First-principles data

When CrCo7 (space group P4/mmm) (+1.5% biaxial strain in the (001) plane) is calculated with PBEsol (remark: doubtful), the ε⊥ (normal to the (001) plane) is -1.706 %.
We ran r2SCAN on TaRhAu (space group I4mm) (biaxial ε∥ = -3.6%, (001) plane) and found that its ε⊥ (normal to the (001) plane) is 4.370 %.